Computed values

According to hybrid DFT (HSE06), C on Si's site with added H near the interface of nitrided SiO2 on 4H-SiC(11-20) (site 2.3 Å into 4H-SiC from slab interface 1) (remark: one site in one model) has a net spin moment (charge state -1) of 0.00 μB.